First-principles data

orthorhombic Ba₂ZnSnS₅ [Cmc2₁, orthorhombic], at 300 K by r2SCAN+rVV10 -> cubic anharmonicity of the forces at classical thermal amplitudes as a percentage of the harmonic term 20, percentage contribution of four-phonon processes to the scattering of heat-carrying phonons 8, off-diagonal contribution to lattice thermal conductivity in percent 11
orthorhombic lithium orthothioborate [Pnma, orthorhombic], at 300 K by DFT (r2SCAN) -> cubic anharmonicity of the forces at classical thermal amplitudes as a percentage of the harmonic term 20, percentage contribution of four-phonon processes to the scattering of heat-carrying phonons 12, off-diagonal contribution to lattice thermal conductivity in percent 8